Simulation summary

an O vacancy near the interface of Al2O3 on In-terminated InP(001), 1.1 Å into the amorphous Al2O3 from interface 1, the upper cation-terminated (001) face of InP against Al2O3, at a site bonded to 2 Al + 1 In | HSE06 (remark: one site in one model; this method missed its lab check) | vertical transition level relative to the valence band maximum of InP, q = +1 → 0: 1.66 eV | lattice relaxation energy following the vertical +1 → 0 transition: 0.50 eV | vertical transition level relative to the valence band maximum of InP, q = 0 → +1: 0.53 eV | lattice relaxation energy following the vertical 0 → +1 transition: 0.64 eV | ΔQ between the relaxed geometries of charge states +1 and 0: 6.4 amu^½ Å